First-principles data

an O vacancy with added H near the interface of amorphous HfO2 on amorphous InGaZn4O7 (2.7 Å into the amorphous InGaZn4O7 from interface 1) was studied in HISS (remark: one site in one model; includes a wider rearrangement of the stack; a lower structure may be missing; the passivant doesn't stay bonded at the defect; not checked against measurements), where its energy gain on capture of a free H atom (positive if bound), Fermi level at the a-InGaZn$_{4}$O$_{7}$ valence band maximum equals 5.69 eV and its binding energy E$_{b}$ referenced to an isolated H atom, positive for a bound state, for the Fermi level at the middle of the amorphous InGaZn$_{4}$O$_{7}$ band gap equals 4.00 eV.
Within HISS, Ge on In's site with added H near the interface of amorphous HfO2 on amorphous In2O3 (3.1 Å into the amorphous In2O3 from interface 1) (remark: one site in one model; not checked against measurements) is found to have an E$_{bind}$ of H (isolated-atom reference, positive = stable against loss of the atom), same charge +2 with and without the atom of 4.78 eV.
Within DFT-HSE06, an O vacancy with added H near the interface of amorphous SiO2 on amorphous InGaZnO4 (model 2) (1.2 Å into the amorphous InGaZnO4 from interface 1) (remark: one site in one model; the defect moves or rebonds away from this site; a nearby site is lower; a lower structure may be missing; the passivant doesn't stay bonded at the defect; an unsure charge correction; its depth differs with its charge; not checked against measurements) is found to have an energy gain on capture of a free H atom (positive if bound), Fermi level at the a-InGaZnO$_{4}$ valence band maximum of 6.07 eV, a binding energy E$_{b}$ referenced to an isolated H atom, positive for a bound state, for the Fermi level at the middle of the amorphous InGaZnO$_{4}$ band gap of 4.76 eV and an energy required to remove the H atom to a free atom, with the Fermi level at the CBM of amorphous InGaZnO$_{4}$ of 3.45 eV.
silicon substituting for indium together with added hydrogen near the amorphous HfO$_{2}$/amorphous In$_{3}$GaZn$_{2}$O$_{8}$ interface (d$_{int}$ = 3.3 Å (in a-In$_{3}$GaZn$_{2}$O$_{8}$, from interface #1)) was studied in HISS (remark: one site in one model; not checked against measurements), where its energy gain on capture of a free H atom (positive if bound), Fermi level at the a-In$_{3}$GaZn$_{2}$O$_{8}$ valence band maximum equals 5.61 eV, its binding energy E$_{b}$ referenced to an isolated H atom, positive for a bound state, for the Fermi level at the middle of the amorphous In$_{3}$GaZn$_{2}$O$_{8}$ band gap equals 4.02 eV and its energy required to remove the H atom to a free atom, with the Fermi level at the CBM of amorphous In$_{3}$GaZn$_{2}$O$_{8}$ equals 2.43 eV.
V_O with added H near the a-Al$_{2}$O$_{3}$/a-InGa$_{3}$Zn$_{2}$O$_{8}$ interface (d$_{int}$ = 5.2 Å (in a-Al$_{2}$O$_{3}$, from interface #1)) was studied in DFT-HSE06 (remark: one site in one model; a lower structure may be missing; the passivant doesn't stay bonded at the defect; not checked against measurements), where its E$_{bind}$ of H (isolated-atom reference, positive = stable against loss of the atom), same charge +2 with and without the atom equals 1.40 eV, its energy gain on capture of a free H atom (positive if bound), Fermi level at the a-InGa$_{3}$Zn$_{2}$O$_{8}$ valence band maximum equals 5.41 eV and its binding energy E$_{b}$ referenced to an isolated H atom, positive for a bound state, for the Fermi level at the middle of the amorphous InGa$_{3}$Zn$_{2}$O$_{8}$ band gap equals 3.98 eV.
Within DFT-HSE06, nitrogen substituting for oxygen together with added hydrogen near the amorphous Al$_{2}$O$_{3}$/amorphous InGaZnO$_{4}$ interface (d$_{int}$ = 2.5 Å (in a-InGaZnO$_{4}$, from interface #1)) (remark: one site in one model; a nearby site is lower; a lower state of another sort isn't counted; includes a wider rearrangement of the stack; the passivant doesn't stay bonded at the defect; its depth differs with its charge; not checked against measurements) is found to have an E$_{bind}$ of H (isolated-atom reference, positive = stable against loss of the atom), same charge +2 with and without the atom of 3.53 eV.
N occupying a lattice site of Si with additional H near the interface between a film of Al$_{2}$O$_{3}$ and its Si(001) substrate (3.5 Å into the silicon from its upper (001) interface with Al$_{2}$O$_{3}$ (interface 1)) was studied in DFT-r2SCAN (remark: one site in one model; includes a wider rearrangement of the stack; the passivant doesn't stay bonded at the defect; not checked against measurements), where its binding energy E$_{b}$ with respect to a free H atom (E$_{F}$ at the Si VBM, E$_{b}$ > 0 if bound) equals 2.75 eV.
Within DFT-HSE06, aluminum substituting for zinc together with added hydrogen near the amorphous Al$_{2}$O$_{3}$/amorphous InGaZn$_{4}$O$_{7}$ interface (d$_{int}$ = 2.3 Å (in a-InGaZn$_{4}$O$_{7}$, from interface #1)) (remark: one site in one model; not checked against measurements) is found to have an energy gain on capture of a free H atom (positive if bound), Fermi level at the a-InGaZn$_{4}$O$_{7}$ valence band maximum of 4.99 eV, a binding energy E$_{b}$ referenced to an isolated H atom, positive for a bound state, for the Fermi level at the middle of the amorphous InGaZn$_{4}$O$_{7}$ band gap of 3.75 eV and an energy required to remove the H atom to a free atom, with the Fermi level at the CBM of amorphous InGaZn$_{4}$O$_{7}$ of 2.52 eV.
a Ga dangling bond (backed by three N) with added H near the interface of SiO2 on GaN(1-100) (z = 0.6 Å into GaN, with z = 0 at interface 1) was studied in DFT-r2SCAN (remark: one site in one model; a lower structure may be missing; the passivant doesn't stay bonded at the defect; the defect moves or rebonds away from this site; not checked against measurements), where its E$_{bind}$ of H (isolated-atom reference, positive = stable against loss of the atom), same charge +1 with and without the atom equals 1.85 eV, its E$_{bind}$(H) (relative to the isolated atom, ε$_{F}$ at the VBM of GaN, positive if exothermic) equals 3.55 eV and its binding energy with respect to free atomic hydrogen for a mid-gap Fermi level in GaN (positive means favourable) equals 2.37 eV.
Within HISS, an undercoordinated Si site (three C neighbors, one dangling bond) to which H has been added near the boundary between SiO$_{2}$ and 4H-SiC(1$\bar{1}$00) (0.3 Å on the 4H-SiC side of interface 1) (remark: one site in one model; a lower structure may be missing; the same calculation in HSE06 missed its lab check) is found to have an E$_{bind}$ of H (isolated-atom reference, positive = stable against loss of the atom), same charge 0 with and without the atom of 3.92 eV, a binding energy relative to an isolated H atom (positive if bound) with the Fermi level at the 4H-SiC valence band maximum of 2.06 eV, a binding energy relative to an isolated H atom with the Fermi level at midgap of 4H-SiC (positive = bound) of 3.90 eV and a H removal energy referenced to the free atom at E$_{F}$ = E$_{v}$ + E$_{g}$ of 4H-SiC (positive if bound) of 3.69 eV.
Within DFT-HSE06, a regular Si-Si bond with added H near the interface of SiO2 on Si(001) (d$_{int}$ = 0.2 Å (in a-SiO$_{2}$, from interface #2)) (remark: one site in one model; the passivant doesn't stay bonded at the defect; not checked against measurements) is found to have an E$_{b}$ vs. free H atom (E$_{F}$ = E$_{C}$ of Si, positive if bound) of 1.43 eV.
the Si_In-H complex near the amorphous Al$_{2}$O$_{3}$/bixbyite In$_{2}$O$_{3}$(001) interface (in bixbyite In$_{2}$O$_{3}$, 3.7 Å from interface 1) was studied in DFT-r2SCAN (remark: one site in one model; not checked against measurements), where its hydrogen binding energy relative to the gas-phase atom (Fermi level at the valence-band maximum of In$_{2}$O$_{3}$ in the bixbyite structure, positive if favourable) equals 4.58 eV, its E$_{bind}$(H) (isolated-atom reference, exothermic positive, E$_{F}$ at midgap of bixbyite In$_{2}$O$_{3}$) equals 3.75 eV and its energy released on binding a free H atom with the Fermi level at the bottom of the conduction band of bixbyite In$_{2}$O$_{3}$ equals 2.91 eV.
a Si dangling bond (backed by two Si and one Ge) with added H near the interface of SiO2 on Si0.75Ge0.25(110) strained to Si (z = 0.9 Å into Si$_{0.75}$Ge$_{0.25}$, with z = 0 at interface 2) was studied in DFT-HSE06 (remark: one site in one model; a lower structure may be missing; this method missed its lab check), where its E$_{bind}$ of H (isolated-atom reference, positive = stable against loss of the atom), same charge 0 with and without the atom equals 3.31 eV, its E$_{bind}$(H) (relative to the isolated atom, ε$_{F}$ at the VBM of Si$_{0.75}$Ge$_{0.25}$, positive if exothermic) equals 3.31 eV, its binding energy with respect to free atomic hydrogen for a mid-gap Fermi level in Si$_{0.75}$Ge$_{0.25}$ (positive means favourable) equals 3.31 eV and its H binding energy E$_{b}$ (free-atom reference, positive if bound, E$_{F}$ at the Si$_{0.75}$Ge$_{0.25}$ CBM) equals 3.31 eV.
an N dangling bond (backed by two Si) with added H near the interface of Si3N4 on Si(001) (3.1 Å into the amorphous Si3N4 from interface 1) was studied in HISS (remark: one site in one model; a lower structure may be missing; not checked against measurements), where its E$_{bind}$ of H (isolated-atom reference, positive = stable against loss of the atom), same charge 0 with and without the atom equals 4.79 eV, its binding energy E$_{b}$ with respect to a free H atom (E$_{F}$ at the Si VBM, E$_{b}$ > 0 if bound) equals 4.79 eV, its hydrogen binding energy referenced to the free atom for a Fermi level in the middle of the silicon band gap (positive when bound) equals 4.22 eV and its E$_{b}$ vs. free H atom (E$_{F}$ = E$_{C}$ of Si, positive if bound) equals 3.52 eV.
Within DFT-HSE06, V_O with added H near the a-HfO$_{2}$/a-InGaZnO$_{4}$ interface (d$_{int}$ = 1.1 Å (in a-HfO$_{2}$, from interface #1)) (remark: one site in one model; a nearby site is lower; a lower state of another sort isn't counted; a lower structure may be missing; the passivant doesn't stay bonded at the defect; includes a wider rearrangement of the stack; not checked against measurements) is found to have an energy gain on capture of a free H atom (positive if bound), Fermi level at the a-InGaZnO$_{4}$ valence band maximum of 7.89 eV, a binding energy E$_{b}$ referenced to an isolated H atom, positive for a bound state, for the Fermi level at the middle of the amorphous InGaZnO$_{4}$ band gap of 6.57 eV and an energy required to remove the H atom to a free atom, with the Fermi level at the CBM of amorphous InGaZnO$_{4}$ of 5.26 eV.
V_O with added H near the a-Al$_{2}$O$_{3}$/a-In$_{3}$GaZn$_{2}$O$_{8}$ interface (d$_{int}$ = 1.3 Å (in a-Al$_{2}$O$_{3}$, from interface #1)) was studied in DFT-HSE06 (remark: one site in one model; a nearby site is lower; a lower state of another sort isn't counted; a lower structure may be missing; the passivant doesn't stay bonded at the defect; includes a wider rearrangement of the stack; its depth differs with its charge; not checked against measurements), where its energy gain on capture of a free H atom (positive if bound), Fermi level at the a-In$_{3}$GaZn$_{2}$O$_{8}$ valence band maximum equals 6.10 eV, its binding energy E$_{b}$ referenced to an isolated H atom, positive for a bound state, for the Fermi level at the middle of the amorphous In$_{3}$GaZn$_{2}$O$_{8}$ band gap equals 4.97 eV and its energy required to remove the H atom to a free atom, with the Fermi level at the CBM of amorphous In$_{3}$GaZn$_{2}$O$_{8}$ equals 3.84 eV.